Computed values

orthorhombic Sn2LiNaN2 [Pmn21, No. 31], (001) surface by r2SCAN+rVV10 (remark: may be polar) → surface formation energy 0.70 J/m^2
tetragonal HgNa4Te2 [P4/mmm, No. 123], (201) surface by r2SCAN+rVV10 → surface formation energy 0.33 J/m^2
monoclinic Au5AgCu6 [C2/m, No. 12], (001) surface by r²SCAN → surface formation energy 1.07 J/m^2
tetragonal RuMo2Ti2 [I4/mmm, No. 139], (103) surface by r²SCAN → surface formation energy 3.03 J/m^2
In2SbSe2 [C2/m], (11-1) surface by r2SCAN+rVV10 (remark: perhaps lowered by a distortion) → surface formation energy 0.55 J/m^2
VReSi4 [P6422], (11-22) surface by r²SCAN → surface formation energy 1.95 J/m^2
Zn4TeO7 [F-43m], (210) surface by r²SCAN (remark: may be polar) → surface formation energy 1.00 J/m^2
tetragonal AlTlAs2 [I-42d, No. 122], (110) surface by r²SCAN → surface formation energy 0.59 J/m^2